MgTi₂O₂(PO₄)₂ [P2₁/c, no. 14] | r2SCAN | electron effective mass along the b axis 4.1 m_e | mn* at 24° to the bc-plane normal 4.5 m_e | me* (24° from [001]) 20 m_e
Li₂V(CO₃)(PO₄) [P2₁, no. 4] | r2SCAN+U | electron effective mass along the b axis 4.9 m_e
lanthanum gold oxide La₃AuO₆ [P2/m, no. 10] | r2SCAN | electron effective mass along the b axis 0.73 m_e | effective mass of electrons at an angle of 22° to [101̄] 1.7 m_e | effective mass of electrons at an angle of 10° to [101] 4.5 m_e
rubidium mercury rhodium fluoride RbHgRhF₆ [P312, no. 149] | r2SCAN | electron mass m* in the basal (ab) plane 1.1 m_e | electron effective mass along c 1.3 m_e
TlP₄N₇ [Pmn2₁, no. 31] | r2SCAN | electron effective mass along a 0.93 m_e | electron effective mass along the b axis 1.0 m_e | electron effective mass along c 1.2 m_e
C₁₃H₁₆N₄O₂ [P1̄, no. 2] | r2SCAN+rVV10 | mn* at 5° to the bc-plane normal 1.4 m_e | effective mass of electrons at an angle of 17° to [011] 3.7 m_e | effective mass of electrons at an angle of 16° to [011̄] 9.0 m_e
Cs2Cd3SiAs4 [C222] | r2SCAN+rVV10 | electron effective mass along c 0.17 m_e | electron effective mass along a 0.17 m_e | electron effective mass along the b axis 0.48 m_e
CsRb₃Mg₂Pb₂ intermetallic [Pm, no. 6] | r2SCAN | electron effective mass along the b axis 0.11 m_e | conduction-band effective mass at 9° from the a axis 0.13 m_e | electron effective mass along a direction 9° from the reciprocal axis c* 0.16 m_e
barium silver sulfide Ba₃Ag₂S₄ [C2/m, no. 12] | r2SCAN+rVV10 | electron effective mass along c 0.36 m_e | electron effective mass along the b axis 0.38 m_e | me* (⊥ bc) 0.45 m_e
potassium barium neptunium sulfide K₃Ba₂NpS₆ [C2/m, no. 12] | r2SCAN+rVV10 | electron effective mass along a 2.4 m_e
Cs₂Cu₂GeBr₆ [C2/m, no. 12] | r2SCAN+rVV10 | electron effective mass along the b axis 0.23 m_e | electron effective mass along c 0.23 m_e | me* (⊥ bc) 0.27 m_e
Li₂Ag₄P₆O₁₈·2H₂O [P1̄, no. 2] | r2SCAN | effective mass of electrons at an angle of 18° to [11̄1̄] 0.56 m_e | electron effective mass at 21° from the b axis 0.58 m_e | effective mass of electrons at an angle of 19° to [11̄1] 0.68 m_e
C₆H₁₂N₂O₆P₂Zn₂ [P2₁/c, no. 14] | r2SCAN+rVV10 | effective electron mass m*e (∥ [101̄]) 1.1 m_e | electron effective mass along the b axis 3.0 m_e | mn* at 24° to the bc-plane normal 5.0 m_e
K₂CdSbH [P2₁/m, no. 11] | r2SCAN+rVV10 | electron effective mass along the b axis 0.12 m_e | effective mass of electrons at an angle of 20° to [101] 0.51 m_e | effective mass of electrons at an angle of 13° to [101̄] 3.2 m_e
Sr₂CoO₂Cl₂ [I4/mmm, no. 139] | r2SCAN+U | electron mass m* in the basal (ab) plane 5.0 m_e
rubidium thallium iodide Rb₃Tl₂I₅ [C2/m, no. 12] | r2SCAN+rVV10 | electron effective mass along the b axis 0.31 m_e | conduction-band effective mass at 2° from the a axis 1.0 m_e | electron effective mass along a direction 2° from the reciprocal axis c* 29 m_e
RbGe₃P₃ [Pmc2₁, no. 26] | r2SCAN+rVV10 | electron effective mass along c 0.35 m_e | electron effective mass along a 0.46 m_e | electron effective mass along the b axis 0.88 m_e
C₃₀H₃₂N₆NiO₄P₂S₄ [P1̄, no. 2] | r2SCAN+rVV10 | electron effective mass along a 21 m_e
thallium lanthanum cerium sulfide Tl₄La₃CeS₈ [R3̄m, no. 166] | r2SCAN+rVV10 | electron mass m* in the basal (ab) plane 4.9 m_e | electron effective mass along c 9.0 m_e
CsCrI₃ (cesium chromium triiodide) [Pbcn, no. 60] | r2SCAN+U+rVV10 | electron effective mass along the b axis 2.4 m_e | electron effective mass along a 5.2 m_e
sodium lutetium tungsten oxide Na₅LuW₄O₁₆ [I4₁/a, no. 88] | r2SCAN | electron mass m* in the basal (ab) plane 3.4 m_e | electron effective mass along c 7.2 m_e
CaB₄O₆F₂ [P1̄, no. 2] | r2SCAN | electron effective mass along a direction 4° from the reciprocal axis c* 0.52 m_e | conduction-band effective mass at 8° from the a axis 0.75 m_e | electron effective mass at 14° from the normal to the ac plane 0.79 m_e
TlAsBr4 [C2/c] | r2SCAN+rVV10 | electron effective mass along a direction 15° from the reciprocal axis c* 0.18 m_e | conduction-band effective mass at 15° from the a axis 1.8 m_e | electron effective mass along the b axis 7.2 m_e
CuScS2 [C2/m] | r2SCAN | me* (9° from [001]) 0.75 m_e | electron effective mass along the b axis 0.95 m_e | mn* at 9° to the bc-plane normal 3.0 m_e
Ag3PdCl7 [Cm] | r2SCAN+rVV10 | mn* at 4° to the bc-plane normal 0.75 m_e | electron effective mass along the b axis 1.4 m_e | me* (4° from [001]) 1.8 m_e
Mn(NH₂)₂F₂ [C2/m, no. 12] | r2SCAN+rVV10 | electron effective mass along the b axis 1.0 m_e | conduction-band effective mass at 7° from the a axis 16 m_e | electron effective mass along a direction 7° from the reciprocal axis c* 33 m_e
C₃H₆N₂O₄ [P2₁/c, no. 14] | r2SCAN+rVV10 | electron effective mass along c 3.6 m_e | electron effective mass along the b axis 11 m_e
rubidium strontium neptunium sulfide Rb₂SrNpS₄ [P2/m, no. 10] | r2SCAN+rVV10 | electron effective mass along the b axis 5.1 m_e | conduction-band effective mass at 3° from the a axis 10 m_e
C₁₂H₉Br₂O₄P [Pc, no. 7] | r2SCAN+rVV10 | me* (4° from [001]) 6.0 m_e | electron effective mass along the b axis 6.2 m_e | mn* at 4° to the bc-plane normal 21 m_e
lead bismuth selenide PbBi₂Se₄ [R3̄m, no. 166] | r2SCAN+rVV10 | electron mass m* in the basal (ab) plane 0.14 m_e | electron effective mass along c 0.94 m_e
Rb6CaI8 [R-3] | r2SCAN+rVV10 | electron mass m* in the basal (ab) plane 0.38 m_e | electron effective mass along c 0.35 m_e
PdPtS2 [Pmna] | r2SCAN | electron effective mass along a 0.64 m_e | electron effective mass along c 1.0 m_e | electron effective mass along the b axis 1.1 m_e